First-principles data

With transition-state theory on HSE06-D3(BJ)//r2SCAN+rVV10, we obtain for the reaction Al-O-H* + AlMe3 → Al-O-AlMe2* + CH4 (next cycle's ligand exchange; following O-H* + AlMe3 → O-AlMe2* + CH4 and then O-AlMe2* + H2O → O-AlMe(OH)* + CH4 and then O-AlMe(OH)* + H2O → O-Al(OH)2* + CH4; the grafted Al is bonded to one O and one OH of the surface) on α-cristobalite SiO$_{2}$(101) with a single-silanol density of 4.9 nm⁻² (periodic cell with a 1.63 nm² cross section) (remark: r2SCAN+rVV10 missed its lab check on barriers; a barrierless path may exist; the reference surface relaxed to a lower form; the starting fragment isn't quite the equation's) a log10 of the rate constant of crossing the barrier in s⁻¹ (from the adsorbed state, 100 °C) of 8.5, a log10 of the rate constant of crossing the barrier in s⁻¹ (from the adsorbed state, 200 °C) of 9.5, a log10 of the rate constant of crossing the barrier in s⁻¹ (from the adsorbed state, 300 °C) of 10.2 and a log10 of the rate constant of crossing the barrier in s⁻¹ (from the adsorbed state, 400 °C) of 10.7.